DFT results

GaAl3N4 (space group Cm, no. 8), nitrogen on the aluminum site, at (0.5, 0, 0.5), Wyckoff 2a / HSE06 hybrid DFT (remark: further charges may be stable) / transition level ε(2+/+) measured from the VBM: 1.16 eV / transition level ε(2+/+) measured down from the CBM: 3.73 eV / transition level ε(+/0) measured from the VBM: 2.16 eV / transition level ε(+/0) measured down from the CBM: 2.73 eV / transition level ε(0/−) measured from the VBM: 2.78 eV / transition level ε(0/−) measured down from the CBM: 2.11 eV
W3Se4S2 (space group P-6m2), N on S's site / r2SCAN+rVV10 with HSE06 band edges (remark: The perfect crystal gains by a distortion that a defect or a carrier set off in another calculation, so it is probably unstable at 0 K, and these numbers are for the undistorted form) / transition level ε(0/−) measured from the VBM: 0.22 eV / transition level ε(0/−) measured down from the CBM: 0.86 eV